First-principles data

At the LAK ΔSCF on r²SCAN geometries level, an In atom (neighbours O at 2.06, 2.08, 2.10, 2.10 and 2.20 Å; nearest metal Ga at 3.15 Å) in amorphous InGaZnO4 (defect-free, quenched sample 5) (remark: not checked against measurements; a learned potential made the glass) shows an In 3d XPS binding energy shift vs. the mean over In atoms in the defect-free film of -0.14 eV.